Simulation summary

| Crystal | Space group | System | Method | Remark | Result |
|---|---|---|---|---|---|
| Ni6PdCo5 | Cmmm | - | DFT-PBEsol | - | enthalpy of formation 0.02 eV per atom |
| barium magnesium tetrafluoride | - | (010) film, about 7 Å thick, with H for the outermost F | HSE06+BSE | - | EB of the lowest-lying direct exciton 1.555 eV; EX (lowest bright state) 2.921 eV |
| InSeO3F | P-1 | - | DFT-PBEsol | - | calculated lowest direct band-gap energy E_dir 3.643 eV |
| Pt2IrS6 | C2/m | sheet, 2 layers | r²SCAN+D3(BJ) | - | energy of cleavage 0.48 J m⁻² |
| AgPdSc2 | P4/mmm | - | DFT-r2SCAN | - | D(E) averaged from about 0.4 eV below to about 0.4 eV above EF 0.737 states/eV per atom |
| Ta3Si5C8 | Pm | - | DFT-r2SCAN | - | D(E) averaged from about 0.4 eV below to about 0.4 eV above EF 0.318 states/eV per atom |
| Ti7Al | Fm-3m | - | r²SCAN+D3(BJ)-ATM | - | D(E) averaged from about 0.4 eV below to about 0.4 eV above EF 1.358 states/eV per atom |
| Al2NbTaF10 | C2/m | - | DFT-r2SCAN | doubtful: the cell and its end members may not have kept one structure | mixing energy relative to NbAlF5 and TaAlF5 in the Immm structure 15.37 meV/atom |
| Sc5SeS4 | R-3m | - | DFT-HSE06 | - | D(E) averaged from about 0.4 eV below to about 0.4 eV above EF 0.450 states/eV per atom |
| Ti2WAl | Fm-3m | (110) surface, 6.7 Å film | PET-OMAD-S (machine-learned potential) | - | surface energy per unit area 2.23 J m⁻² |
| Ga3NPAs(010) slab | Imm2 | 3.7 Å film | DFT-HSE06 | - | CBM depth below vacuum 3.72 eV |
| TiAgYS4 | Imma | - | WC | doubtful: it includes the strain energy of another functional's geometry | enthalpy of formation -1.34 eV per atom |
| Y2ZnIn | P4/mmm | - | DFT (LDA) | doubtful: it includes the strain energy of another functional's geometry | enthalpy of formation -0.49 eV per atom |
| MnCaCl6 | - | neutral missing Cl atom in a sheet, 32-atom cell | HISS | - | calculated widest DOS gap near the Fermi level EF 2.542 eV; calculated occupied-unoccupied gap 2.542 eV; total spin moment ms of the cell 13 μB; largest local spin magnetic moment μ_spin 3.809 μB |
| ScHf2Al9 | P4/mmm | Pb substituting for Al (site 4 of 4), 1 in 36 | DFT-r2SCAN | - | lattice constant a 4.089 Å; c-axis length 12.26 Å; mean dopant–neighbour distance over the 12 closest atoms 2.977 Å; volume change per atom 1.493 % |
| Fe6Mn3Si2Ge | Immm | - | PET-OMat-S (machine-learned potential) | - | bulk modulus K 260 GPa |
| GaPt4Sc5(110) slab | P4/mmm | 9.3 Å film | vdW-DF-C09 | doubtful: it includes the strain energy of another functional's geometry | surface energy per unit area 1.63 J m⁻² |
| CaGa4O7 | C2/c | Pb substituting for Ga (site 2 of 2), 1 in 8 | DFT-HSE06 | doubtful: it includes the strain energy of another functional's geometry | energy of substitution 4.20 eV |
| Ga4Ir2Sc(0001) slab | R-3m | 6.9 Å film | r²SCAN+D3(BJ)+SOC | - | work function Φ 4.35 eV |
| AlPd2(001) slab | Pnma | 3.9 Å film | HSE03 | doubtful: it includes the strain energy of another functional's geometry | surface energy per unit area 1.71 J m⁻² |
| Hf3B2Bi | P6_3/mmc | neutral missing Hf atom (6-fold site), 36-atom cell, from the pure elements | DFT-PBEsol | - | ΔEf 8.35 eV |
| Fe5Pt6Ni | Cmmm | neutral Fe vacancy (site 2 of 3), 36-atom cell | DFT-r2SCAN | - | D(E) averaged from about 0.4 eV below to about 0.4 eV above EF 0.576 states/eV per atom; spin polarisation near the Fermi level -51.10 %; total spin moment ms of the cell 55.83 μB; largest local spin magnetic moment μ_spin 3.471 μB |
| W3MoS5Te3 | Pm | neutral S vacancy (site 1 of 5), 24-atom cell, from the pure elements | rVV10 | - | ΔEf 3.48 eV |
| RuTiO3(110) slab | P2_1/m | 10.8 Å film | PBEsol+U | - | CBM depth below vacuum 4.24 eV |
| In2NAs | P1 | neutral F interstitial, 24-atom cell, from the pure elements | vdW-DF2 | doubtful: it includes the strain energy of another functional's geometry | ΔEf -2.66 eV |
| YLiFr2At6 | I4/mmm | Te replacing At, 1 in 18 | r²SCAN+D3(BJ) | - | energy of substitution 1.95 eV |
| Sn3ScMg2(010) slab | Cmmm | 21.4 Å film | r²SCAN+D3(BJ)-ATM | - | surface energy per unit area 0.59 J m⁻² |
| Al2Ir(001) slab | Cmcm | 23.1 Å film | DFT-PBEsol | - | D(E) averaged from about 0.2 eV below to about 0.2 eV above EF 0.274 states/eV per atom |
| ZnNaK2F6 | - | (110) film, about 9 Å thick, with Cl for the outermost F | HSE03 | - | D(E) averaged from about 0.2 eV below to about 0.2 eV above EF 0.102 states/eV per atom |
| In6Ti5(001) slab | Immm | 6.6 Å film | r²SCAN+D3(BJ) | - | D(E) averaged from about 0.2 eV below to about 0.2 eV above EF 1.246 states/eV per atom |
| Zr3ScY2N6(010) slab | C2/m | 9.8 Å film | DFT-r2SCAN | - | D(E) averaged from about 0.2 eV below to about 0.2 eV above EF 0.451 states/eV per atom |
| Ag2SiTe3 | Cc | - | r²SCAN+D3(BJ)-ATM | - | CBM effective mass 0.11 m_e |